Simulation summary

With LDA, we obtain for potassium uranium copper selenide (KUCuSe3) (#63) a magnetization M of 0.33 μB per atom.
Calculations on zinc aluminum hafnium nitride (ZnAl2HfN4) (#121) with optPBE-vdW yield a lowest q = 0 optical phonon frequency ν_opt (minus sign if imaginary) of 161.9 cm-1.
With PET-OMat-S (machine-learned potential), we obtain for Ga5N2PSb2 (#160) (at 10 GPa) an atomic volume of 16.8 Å³ per atom.
Calculations on wolframite InNbO4 ((001) biaxial strain, ε = -1%) with PBEsol (remark: doubtful) yield an orientationally averaged effective hole mass (harmonic average) of 1.936 m_0.
With PBEsol, we obtain for Ti12FeCo3 intermetallic (#12) ((001) biaxial strain, ε = -3%) a calculated band-gap energy of 0.00 eV.
With r²SCAN, we obtain for HfZrPt2AlBi (#82) (-2% [001] uniaxial strain) an avg. transverse strain εT of 0.649 %.
With LDA, we obtain for barium lead zirconium oxide (Ba2PbZr3O9) (#5) an orientationally averaged effective hole mass (harmonic average) of 1.380 m_0.
Calculations on hafnium nitride (HfN) (#194) with LDA (remark: doubtful: the k-mesh, or the interpolation on it, may be too coarse) yield a density of electronic states g(E) within roughly 0.2 eV on either side of the Fermi level of 0.262 states/eV per atom and a mean Fermi velocity ⟨vF⟩ of 5.262 10⁵ m/s.